PBEsol on HSE06 geometries predicts that Ba on Hf's site next to W on Hf's site in monoclinic HfO2 in P21/c (charge -2, spin 1, about C1 symmetry, nucleus: Hf with 7 O at 2.05 to 2.25 Å, 3.46 Å from the atom with the most spin) (remark: hardly checked against measurements for such a metal; the isotropic part lacks core polarization) has a Hf-177 isotropic HFCC of 5.26 MHz and a ¹⁷⁷Hf anisotropic hyperfine parameter b (A∥ = a + 2b) of 0.19 MHz.